- monoclinic hafnium oxide (space group #14), substitutional nickel impurity at the hafnium site, net spin 1 μB at charge +1 and 2 μB at charge 0: HSE06 hybrid DFT (remark: the same atoms are lower as another defect; the spin is unsure; such values missed their lab check) Franck–Condon energy EFC in final charge state +1, from the ground-state geometry of initial charge state 0 0.97 eV, HR factor, q = +1, starting at the q = 0 geometry 20, ħω_eff, charge state q = +1, along the +1/0 configuration coordinate 42 meV, Franck–Condon energy EFC in final charge state 0, from the ground-state geometry of initial charge state +1 1.20 eV, HR factor, q = 0, starting at the q = +1 geometry 27, ħω_eff, charge state q = 0, along the +1/0 configuration coordinate 39 meV